Simulation summary

| compound | space group | functional | result |
|---|---|---|---|
| rhombohedral Ga3Co4Mn | No. 166 | SevenNet-0 (machine-learned potential) | bulk modulus 185 GPa |
| tetragonal AuAgTa3 | No. 107 | DFT-r2SCAN | density 16.07 g/cm³; mean distance to the nearest neighbour 2.827 Å; mean distance from Au to its 14 nearest neighbours 3.023 Å; mean distance from Ag to its 14 nearest neighbours 3.027 Å |